Formula; System; Functional; Remark; Thermochemical threshold energy at 0 K [eV]
dissociative ionization of gaseous HfCl4(NH3) into HfCl3(NH3) + Cl⁺ + 2 e⁻ by electron impact; -; ωB97M-V//ωB97X-D3(BJ); not checked against measurements; 18.17
the gas-phase ion-pair formation e⁻ + FSO3H → SO2F⁺ + OH⁻ + e⁻; parent molecule: fluorosulfonic acid; CCSD(T)//ωB97X-D3(BJ); not checked against measurements; 12.73